[rev-vdW-DF2] RhCl3 adsorbed on Si-terminated MnP-type RhSi(011) (axes b < a < c) precovered with 7.6 CH3 per nm², 1.58 nm² cell (remark: the layer rearranges into a higher form than its reference, and a lower one may exist; the search may have missed a lower arrangement of the layer): shortest bond from adsorbate Rh to surface Si = 2.29 Å, shortest bond from adsorbate Rh to surface Rh = 2.80 Å, shortest bond from adsorbate Cl to surface Rh = 2.64 Å, longest Rh-Cl bond length within the adsorbate = 2.40 Å